Simulation summary

| compound | method | nearest-neighbor Al distance at the lowest-energy site [angstrom] | elevation above the unadsorbed surface's outermost atom at the energetically lowest site [angstrom] | net Bader charge at the lowest-energy adsorption site [e] | Hirshfeld spin moment (absolute value) of the adsorbed atom at its global-minimum adsorption site [μ_B] |
|---|---|---|---|---|---|
| single P atom adsorbed on Al(110) | r2SCAN+rVV10 | 2.45 | 0.99 | -2.19 | 0.00 |